| Crystal | Space group | Case | Functional | Remark | Substitution energy E_sub [eV] |
|---|---|---|---|---|---|
| TaRuRhNi | Pmmm | Pt substituting for Ru, 1 in 8 | DFT-r2SCAN | - | -0.9 |
| orthorhombic YScN2 | Pmm2 | point defect Si_N (site 6 of 8), 1 in 16 | MACE-MPA-0+D3(BJ) (machine-learned potential) | - | 5.9 |
| MgPt5P | P4/mmm | Sb substituting for P, 1 in 4 | DFT-PBEsol | - | 1.8 |
| tetragonal In2Au2Sn3 | I4mm | point defect Ag_In (12-fold site), 1 in 10 | DFT-PBEsol | - | 0.3 |
| B20 PdAl | - | point defect W_Pd, 1 in 16 | OFR2 | - | 3.4 |
| rhombohedral LaAlO3 | - | point defect Er_La, 1 in 8 | PET-OMat-S (machine-learned potential) | - | 0.4 |
| CaTlI3 | - | Hg substituting for Tl in a sheet, 1 in 6 | DFT-PBEsol | - | 1.5 |
| rhombohedral Sc8CAs3S3 | R-3m | point defect P_As, 1 in 6 | r2SCAN+D3(BJ)-ATM | doubtful: it includes the strain energy of another functional's geometry | -0.4 |